Simulation summary

When gaseous MnCp(CO)2(NH3) (name: amminedicarbonyl(cyclopentadienyl)manganese) is calculated with ωB97X-D3(BJ), the Hirshfeld charge on the Mn atom is 0.01 e, the Hirshfeld charge on the cyclopentadienyl ligand is -0.03 e, the Hirshfeld charge on each carbonyl ligand is -0.12 e and the Hirshfeld charge on the ammine ligand is 0.26 e.